3C-silicon carbide (No. 216), Y incorporated on the C sublattice, charge state +3, off-center Y, free-carrier scattering neglected, defect concentration 1×10²⁰ cm⁻³ by HSE06 (partly with r2SCAN force constants) + T-matrix and Boltzmann transport (remark: the same calculation in r2SCAN missed its lab check on dopants that give free carriers; from a small supercell, whose images affect the defect strongly) → mean phonon-defect scattering rate from the mass change alone (2 THz) 0.59 ns⁻¹, mean phonon-defect scattering rate from the mass change alone (3 THz) 4.2 ns⁻¹, mean phonon-defect scattering rate from the mass change alone (4 THz) 23 ns⁻¹, mean phonon-defect scattering rate from the mass change alone (6 THz) 320 ns⁻¹, mean phonon-defect scattering rate from the mass change alone (8 THz) 100 ns⁻¹, mean phonon-defect scattering rate from the mass change alone (12 THz) 65 ns⁻¹